DFT results

At the PBE0-D3(BJ)/SMD//B3LYP-D4 level, the oxidative reaction of H2O2 with the Si–H bond of Si(GeH3)F2–H (a molecular model of SiGe) in aqueous medium (3 further explicit waters, etchant at 1 mol/L, multistep oxidation) (remark: this method missed its lab check; the change with temperature is unreliable) shows a log10 of the per-bond transition state theory rate in s⁻¹ at 80 °C in 1 M etchant of 0.8.